Simulation summary

Formula & Space group & System & Functional & Remark & Result & measured \\
\hline
bare rutile GeO2(110) & - & ordered monolayer of the thiol C8H18S (R-SH → RS* + H*, R = octyl, H* on a surface anion), 3.74 molecules per nm², 2 per cell & rev-vdW-DF2 & this kind of calculation missed its lab check; sensitive to the slab's thickness; such changes were mostly too negative & change in work function on coating (the step in the vacuum level, with no band bending) -1.83 eV & - \\
Si-terminated TaSi₂(101̄2) slab with Sc substituted at one Si site 0.4 Å below the surface & - & - & rev-vdW-DF2 & - & height of Sc above the clean surface's top atoms 0.14 Å; displacement of Sc from the lattice site 0.52 Å; distance from Sc to the nearest Si 2.77 Å; distance from Sc to the nearest Ta 2.90 Å; Bader charge of Sc 1.17 e; largest displacement of a host atom 0.14 Å & - \\
a Ga vacancy near the interface of SiO2 on GaN(1-100) & - & 6.3 Å into the GaN from interface 1, at a site bonded to 4 N & r2SCAN & one site in one model; a broken-symmetry spin state; the same calculation in HSE06 missed its lab check & effective correlation energy U (charge 0) 0.94 eV & - \\
Se_N at an interfacial N dangling bond with three Al back-bonds in Al₂O₃/Al₀.₂₅Ga₀.₇₅N(0001) & - & 1.3 Å into the Al0.25Ga0.75N from interface 2, the N face, (000-1), of Al0.25Ga0.75N against Al2O3 & r2SCAN & one site in one model; shallow levels aren't counted; the carrier is trapped on other atoms nearby & stable charge with the Fermi level at the VBM of Al0.25Ga0.75N 1 e; stable charge with the Fermi level at the CBM of Al0.25Ga0.75N 0.00 e & - \\
amorphous Ga-Zn oxide (Ga:Zn = 1:1) & - & Ga atom (bonded to 4 O; 3.51 Å from the defect) at an O vacancy (charge +2; the missing O was bonded to 2 Ga and 1 Zn; nearest metals Ga at 2.0 Å, Ga at 2.4 Å, Zn at 2.7 Å, Ga at 3.5 Å and Ga at 3.7 Å) & r2SCAN & not checked against measurements; a learned potential made the glass; without the cell's charged background, about 0.2 eV higher per unit of positive charge; with the core hole its sign may differ & initial-state Ga 1s binding-energy shift (relative to its element's mean in the defect-free film) 0.07 eV; initial-state Ga 1s binding-energy shift (relative to the same atom without the defect) 0.22 eV & - \\
diffusion of the pair of substitutional Ni and a vacancy on Si sites along the (131) twin boundary in C54 TiSi2 & - & with a the shortest axis and c the longest & RPBE & not checked against measurements & segregation energy from the same defect in bulk TiSi2 (negative if bound) -1.81 eV & - \\
Si-substituted R3m InGaZnO₄ (Ga-site fraction 4%, dopant density 4.9×10²⁰ cm⁻³) & - & crystal with Ga and Zn in separate layers, periodic array of neutral dopants, at the undoped r2SCAN lattice, site symmetry 3m & r2SCAN & not checked against measurements & mean nearest-neighbor distance of Si 1.755 Å; shortest nearest-neighbor distance of Si 1.713 Å; longest nearest-neighbor distance of Si 1.835 Å; displacement of Si from the lattice site 0.03 Å; mean nearest-neighbor distance of the replaced atom in the undoped host 1.932 Å & - \\
4H-SiC & P63mc & Be on C's site, 4H polytype, charge +3, spin 1/2, on the quasi-cubic site of C, about C1 symmetry & r2SCAN on HSE06 geometries & - & net spin on all the Be atoms 0.10 electrons; net spin on all the C atoms 0.27 electrons; net spin on all the Si atoms 0.63 electrons & - \\
the aqueous oxidation of the Ge-Si bond of GeH3-SiH3 (a cluster model of SiGe) by H2O2 with F⁻ & - & 3 further explicit waters, etchant at 1 mol/L, its parts already together, multistep oxidation & LC-ωPBE-D3(BJ)/SMD//B3LYP-D4 & this method missed its lab check; no saddle was found, so a constrained structure stands in for it; in ωB97M-V/SMD it lies below a neighboring minimum, so is no barrier from that side & Gibbs energy of the third transition state relative to the separated reactants (Si-O forms, 25 °C) 75.4 kJ/mol & - \\
bare GaN(10-10) & - & ordered monolayer of the carboxylic acid C7H6O2 (R-COOH → RCOO* + H*, R = phenyl, H* on a surface anion), 3.04 molecules per nm², 1 per cell & BEEF-vdW on rev-vdW-DF2 geometries & not checked against measurements & reaction energy per molecule (from the uncoated surface and the gas, negative if favourable) -3.44 eV & - \\
NbI₅ adsorbed on Si-terminated NbSi₂(101̄2) precovered with 7.8 Cl per nm² & - & 1.53 nm² cell & rev-vdW-DF2 & the surface itself rearranges; the layer rearranges into a lower form than its reference; an adsorbed state may be short-lived; it may split as it lands; the layer has a lower arrangement that the search missed & net Bader charge on the adsorbate 0.06 e; work function change on adsorption -0.29 eV; highest harmonic wavenumber of the adsorbate 258 cm-1 & - \\
bare (010) surface of NiSi (space group Pnma, b < a and b < c) & - & Hf atom (bonded to 4 N) of intact adsorbed Hf(NEtMe)4, coverage 0.44 per nm² & RPBE ΔSCF on r2SCAN+rVV10 geometries & its lab check passed, but had no case like this; the thin slab distorts; the surface is metastable, as it has a lower form; its calibration, in a metal, may not carry over; less sure for a transition metal in a compound & core-level Hf 4f7/2 binding energy (from the Fermi level, calibrated to one measured line) 16.23 eV & - \\
gas-phase addition MoO₂(C5H7O2)2 + SiH₄ → Mo(SiH₃O)(C5H7O2)2(OH) & - & acac: acetylacetonate & ωB97X-D3(BJ) & - & reaction entropy at 298 K and 1 bar -122.4 J/(mol K); zero-point contribution to the reaction enthalpy 14.0 kJ/mol & - \\
an O vacancy with added 2 F near the interface of amorphous Al2O3 on SnO(001) & - & 1.1 Å into the amorphous Al2O3 from interface 1 & r2SCAN+rVV10 & one site in one model; shallow levels aren't counted & stable charge across the gap of SnO 0.00 e & - \\
reaction Ru(dmbd)(CO)3* → Ru(dmbd)(CO)2* + CO* on Al/Ru-terminated RuAl(110) & - & dmbd: 2,3-dimethylbutadiene & harmonic transition-state theory on RPBE//rev-vdW-DF2 & - & log10 of the forward rate constant in s⁻¹ (200 °C) 13.0; log10 of the forward rate constant in s⁻¹ (300 °C) 13.0; log10 of the forward rate constant in s⁻¹ (400 °C) 13.0; log10 of the backward rate constant in s⁻¹ (300 °C, per site at unit coverages) -2.4; log10 of the reaction probability per collision from the gas (300 °C) -3.6 & - \\
amorphous Ga-Zn oxide (Ga:Zn = 5:1) & - & O atom (bonded to 2 Ga and 1 Zn; 2.28 Å from the defect) at an O vacancy with one H 2.0 Å away (charge -1; as H on metal; the missing O was bonded to 3 Ga; the metals nearest to the vacant site are Ga at 1.2 Å, Ga at 1.5 Å, Ga at 2.9 Å, Ga at 3.3 Å and Ga at 3.5 Å) & LAK on r2SCAN geometries & such values missed their lab check; a learned potential made the glass; metals trap two of the electrons; includes a lasting rearrangement of the glass; the sign means little, as η is near 1 & quadrupole coupling C_Q of ¹⁷O -5.71 MHz & - \\
adsorbed Cl atom on the Mo(100) surface & - & 1.3 Cl atoms/nm², most stable site & rev-vdW-DF2 & - & largest displacement of a host atom 0.36 Å; strain energy of the host lattice 0.07 eV & - \\
zinc-blende boron arsenide & - & Te substitutional on As (Te_As) & r2SCAN with HSE06 band edges + a hydrogenic model with r2SCAN's band mass & this method missed its lab check & transition level above valence band (+1/0) 1.78 eV; transition level below conduction band (+1/0) 0.05 eV & - \\
cubic nickel monoaluminide & #221 & K substitutional on Ni (K_Ni) & RPBE on r2SCAN geometries & not checked against measurements; may not be converged with the cell's size & solution energy (against bulk K and bulk Ni) 6.69 eV & - \\
Ge(100)-(2×1) with the dangling bond of every dimer atom saturated by one H & - & C atom (in C6H14N; bonded to 3 H and C; one of 4 alike) of the adsorbed product of the step Ge-H* + SiH3(NiPr2) → Ge-NiPr2* + SiH4, coverage 0.78 per nm² & r2SCAN+rVV10 & the product may have lower forms & bond length C-H 1.09 Å; bond length C-C 1.53 Å; height above the adsorbate-free surface's top heavy atom 3.2 Å & - \\
monoclinic ordered Ga₀.₁₂₅Al₀.₈₇₅N & #8 & Au substitutional on Ga (Au_Ga), an ordered alloy & HSE06 & - & highest stable charge 1 e; lowest stable charge -2 e & - \\
wurtzite zinc(II) oxide & #186 & vacancy-Na pair (V_O–Na_Zn), charge 0, spin 1/2, about Cs symmetry, nucleus: O with 4 Zn at 1.94 to 2.00 Å, 1.94 Å from the atom with the most spin, mean of 2 alike & DD-PBE0 on HSE06 geometries & this charge is never the stable one & isotropic ¹⁷O hyperfine coupling a -17.8 MHz; axial ¹⁷O hyperfine coupling b (A∥ = a + 2b) -3.53 MHz; quadrupole coupling eQVzz/h of ¹⁷O -0.98 MHz; net spin on the atom (in its Voronoi cell) 0.024 electrons & - \\
silanol-terminated SiO₂(101) in the α-cristobalite structure, α_OH = 4.9 OH/nm² (single silanols only) & - & reaction O-Ni(EtCp)* + H2O → O-Ni(OH)* + EtCpH (co-reactant's ligand exchange; following O-H* + Ni(EtCp)2 → O-Ni(EtCp)* + EtCpH; the grafted Ni is bonded to one O and one OH of the surface), 1.63 nm² cell & transition-state theory on HSE06-D3(BJ)//r2SCAN+rVV10 & r2SCAN+rVV10 missed its lab check on barriers; a lower path may exist; the products lie above the transition state & log10 of the rate of crossing the barrier in s⁻¹ (from the gas at 1 Torr, per free site, 100 °C) -3.3; log10 of the rate of crossing the barrier in s⁻¹ (from the gas at 1 Torr, per free site, 200 °C) -2.2; log10 of the rate of crossing the barrier in s⁻¹ (from the gas at 1 Torr, per free site, 300 °C) -1.5; log10 of the rate of crossing the barrier in s⁻¹ (from the gas at 1 Torr, per free site, 400 °C) -1.0; log10 of the rate constant of crossing the barrier in s⁻¹ (from the adsorbed state, 100 °C) -1.7; log10 of the rate constant of crossing the barrier in s⁻¹ (from the adsorbed state, 200 °C) 1.3 & - \\
cubic tungsten & #223 & A15 structure & PBEsol & - & lattice constant a 5.032 Å & a = 5.05 Å (β, A15) \\
O dangling bond (backed by one Si) with added H near the interface of amorphous SiO2 on monolayer MoS2 & - & 0.5 Å into the amorphous SiO2 from interface 1 & HSE06+D3(BJ) & one site in one model; shallow levels aren't counted; a lower structure may be missing & stable charge across the gap of monolayer MoS2 0.00 e & - \\
Bi-for-Mo substitution in a freestanding 2H-phase MoSe₂ monolayer & - & - & HSE06 & such values missed their lab check & transition level above valence band (-1/-2) 2.06 eV; transition level below conduction band (-1/-2) -0.08 eV; transition level relative to the vacuum level (-1/-2) -3.67 eV & - \\
initially clean TiO₂-terminated tetragonal SrTiO₃(001) slab with 9.9 HF per square nanometre adsorbed & - & 1.21 nm² cell & r2SCAN+rVV10 & a rebuilt layer, which a real surface needn't reach; from a provisional projection & mean H-O ICOHP (added H bonded to 1 O) -8.88 eV; mean H-O bond order ICOBI (added H bonded to 1 O) 0.70 & - \\
am-Al₂O₃ with a surface OH concentration of 7.2 per nm² & - & C atom (bonded to 3 H and O) of intact adsorbed Hf(MeCp)2Me(OMe), coverage 0.45 per nm² & HSE06 ΔSCF on r2SCAN+rVV10 geometries & its lab check passed, but had no case like this; one small patch, and a learned potential made the glass; the surface is metastable, as it has a lower form; a bond of the surface opens & core-level C 1s binding energy (from the vacuum level of the adsorbate-free surface, calibrated to one measured line) 291.45 eV & - \\
polar orthorhombic (Pca21) Hf₀.₅Zr₀.₅O₂ with Y on 6.25% of the cation sites and P on 6.25% of the cation sites & - & stress-free, one quasi-random Hf14Zr14Y2P2O64 cell, single domain, axis 1 the long one and 3 along the polarization as counted from fluorite & r2SCAN & not checked against measurements & elastic constant C11 278 GPa; elastic constant C22 316 GPa; elastic constant C33 327 GPa; elastic constant C23 128 GPa; elastic constant C13 102 GPa; elastic constant C12 109 GPa & - \\
gas-phase oxidative addition Rh(acac) + Cl2 → Rh(acac)Cl2 & - & acac: acetylacetonate & ωB97M-V//ωB97X-D3(BJ) & this method missed its lab check on transition metals' reaction enthalpies; a ground state's spin is unsure & reaction enthalpy at 298 K -297.9 kJ/mol; Gibbs energy of reaction at 100 °C and 1 bar -240.9 kJ/mol; Gibbs energy of reaction at 200 °C and 1 bar -225.1 kJ/mol; Gibbs energy of reaction at 300 °C and 1 bar -209.4 kJ/mol; Gibbs energy of reaction at 400 °C and 1 bar -193.8 kJ/mol & - \\
gaseous AlMe(OH)2 & - & name: dihydroxo(methyl)aluminium & G0W0@ωB97X-D3(BJ)//ωB97X-D3(BJ) & not checked against measurements & binding energy of occupied level 2 (counted from the highest, with levels of like energy grouped) 11.8 eV; binding energy of occupied level 3 (counted from the highest, with levels of like energy grouped) 12.4 eV; binding energy of occupied level 4 (counted from the highest, with levels of like energy grouped) 12.6 eV; binding energy of occupied level 5 (counted from the highest, with levels of like energy grouped) 13.1 eV; binding energy of occupied level 6 (counted from the highest, with levels of like energy grouped) 14.2 eV; binding energy of occupied level 7 (counted from the highest, with levels of like energy grouped) 16.9 eV & - \\
GaSb (F-43m) with Se on 6.25% of the Sb sites (1.1×10²¹ cm⁻³) & - & periodic array of neutral dopants, at the undoped r2SCAN+rVV10 lattice, no spin-orbit coupling & TASK on r2SCAN geometries & not checked against measurements & number of free electrons per dopant 1 & - \\